Calculated properties

With r²SCANh, we obtain for monoclinic LuBO₃ (P2₁) a calculated energy band gap of 6.59 eV.